DFT results

When the reaction O-H* + HfCp2Cl2 → O-Hf(C5H5)Cl2* + CpH (HfCp2Cl2 = dichlorobis(cyclopentadienyl)hafnium) on amorphous SiO₂ surface bearing 4.1 OH groups per nm² (cell footprint 1.45 nm²) is calculated with ωB97M-V//r²SCAN+rVV10 (remark: r2SCAN+rVV10 missed its lab check on barriers; a higher saddle may lie on the way; one patch of a glass that a learned potential made; the slab has a lower form), the transition-state energy relative to the separated reactants is 0.19 eV.
We ran rev-vdW-DF2//r²SCAN+rVV10 on the reaction RuO4 → RuO4(H)* (in which the surface's Si-H bond parts, with what it took from the surface in brackets) on β-Si3N4(0001) with 6.0 Si-H and 6.0 NH per nm² (1.50 nm² cell) (remark: r2SCAN+rVV10 missed its lab check on barriers; the path was followed in a higher electronic state) and found that its transition-state energy relative to the separated reactants is -0.07 eV.
When the reaction Ru(tmm)(CO)3 → C7H5O3Ru* + H* (by C-H scission; Ru(tmm)(CO)3 = tricarbonyl(trimethylenemethane)ruthenium) at a full inhibitor layer of thiophene (bound by thiophene → C4H4S*; 2.5 per nm²) on clean (0001) facet of Ru (cell footprint 1.57 nm²) is calculated with r²SCAN+rVV10 (remark: not checked against measurements), the transition-state energy relative to the separated reactants is 0.32 eV, the E_a from the adsorbed state is 1.18 eV, the shift of the transition-state energy by the inhibitor, inhibited less uninhibited surface, each at its best site is 3.95 eV and the E(adsorbed products) − E(separated reactants) is -0.14 eV.